Calculated properties

DFT (PBEsol) run on rock-salt europium sulfide, -1.6% [111] uniaxial strain finished: magnetic moment = 3.47 μB/atom [measured: unstrained EuS (Fm-3m): saturation moment per atom 3.45 μB (extrapolated to 0 K)]